DFT results

* NpMn$_{2}$Si$_{2}$ (I4/mmm): DFT-r2SCAN nearest-neighbour spacing d(Si–Si) 2.37 Å, minimum Mn–Si interatomic distance 2.47 Å, minimum Np–Si interatomic distance 3.09 Å
* MnP-type palladium monogermanide, dilute Mo solute: DFT-r2SCAN (remark: it replaces Pd; with a chemical potential of -0.84 eV for the replaced atom) ΔH$_{sol}$ (elemental solute reference) 0.33 eV
* wurtzite gallium nitride, complex of a Si substitutional on Ga and an O substitutional on N: DFT-HSE06 (remark: shallow levels aren't counted) highest thermodynamically stable charge state 2 e, q$_{min}$ (most negative stable charge) 0 e
* orthorhombic barium orthosilicate (Pnma), Ba self-interstitial: DFT-HSE06 (remark: further charges may be stable) trap level E$_{t}$ − E$_{v}$ (+2/+1) 4.95 eV, trap depth E$_{c}$ − E$_{t}$ (+2/+1) 1.47 eV, trap level E$_{t}$ − E$_{v}$ (+1/0) 5.29 eV, trap depth E$_{c}$ − E$_{t}$ (+1/0) 1.13 eV